DFT results

cubic diamond (C), pair made of substitutional Mg and substitutional O, charge +2, spin 1, about C3v symmetry, nucleus: C with 4 C at 1.53 to 1.55 Å, 2.33 Å from the atom with the most spin, mean of 6 alike; HSE06 hybrid DFT; carbon-13 contact hyperfine coupling 11.0 MHz; dipolar ¹³C hyperfine coupling constant T (A∥ = a_iso + 2T) 2.58 MHz; net unpaired spin inside the atomic Voronoi polyhedron 0.036 electrons; s-projected spin magnetization within the atom's PAW sphere 0.004 electrons; l = 1 component of the spin population in the atom's PAW sphere 0.024 electrons
alpha-Al2O3, pair made of a C atom occupying an O lattice site and a F atom occupying an O lattice site, charge +1, spin 1, about C1 symmetry, nucleus: C with 4 Al at 1.93 to 2.10 Å, part of the defect and with the most spin; DD-PBE0 on HSE06 geometries (remark: the ground state is unsure); carbon-13 contact hyperfine coupling 20.9 MHz; dipolar ¹³C hyperfine coupling constant T (A∥ = a_iso + 2T) -34.8 MHz; net unpaired spin inside the atomic Voronoi polyhedron 1.440 electrons
4H-SiC [P63mc], interstitial Si, 4H polytype, charge +1, spin 1/2, about C1 symmetry, nucleus: C with 5 Si at 1.84 to 2.05 Å, 2.02 Å from the atom with the most spin; r²SCAN on HSE06 geometries (remark: this charge is never the stable one; probably depends on the cell's size; sensitive to the k-mesh; in a test radical the isotropic part was over 25% off the all-electron value); carbon-13 contact hyperfine coupling 70.0 MHz; dipolar ¹³C hyperfine coupling constant T (A∥ = a_iso + 2T) -0.87 MHz
alpha-quartz O2Si [P3221], pair made of a C atom occupying an O lattice site and a S atom occupying an O lattice site, charge +1, spin 1/2, about C1 symmetry, nucleus: C with 1 S at 1.76 Å and 2 Si at 1.86 Å, part of the defect and with the most spin; DD-PBE0 on HSE06 geometries; carbon-13 contact hyperfine coupling 97.0 MHz; dipolar ¹³C hyperfine coupling constant T (A∥ = a_iso + 2T) 69.7 MHz; net unpaired spin inside the atomic Voronoi polyhedron 0.766 electrons
monoclinic ZrO2 [P21/c], C on O's site next to Si on Zr's site, charge -1, spin 1/2, on the O site with 4 Zr at a mean 2.21 Å, about C1 symmetry, nucleus: C with 1 Si at 1.86 Å and 3 Zr at 2.35 to 2.57 Å, part of the defect and with the most spin; HSE06 hybrid DFT (remark: this charge is never the stable one); carbon-13 contact hyperfine coupling 47.8 MHz; dipolar ¹³C hyperfine coupling constant T (A∥ = a_iso + 2T) 59.4 MHz; net unpaired spin inside the atomic Voronoi polyhedron 0.720 electrons; s-projected spin magnetization within the atom's PAW sphere 0.019 electrons; l = 1 component of the spin population in the atom's PAW sphere 0.340 electrons
BN [F-43m], pair made of a C atom occupying a B lattice site and a Mg atom occupying a B lattice site, charge -1, spin 1/2, about C1 symmetry, nucleus: C with 3 N at 1.40 to 1.48 Å, part of the defect and with the most spin; DD-PBE0 on HSE06 geometries (remark: this charge is never the stable one); carbon-13 contact hyperfine coupling 231 MHz; dipolar ¹³C hyperfine coupling constant T (A∥ = a_iso + 2T) 71.8 MHz; net unpaired spin inside the atomic Voronoi polyhedron 0.558 electrons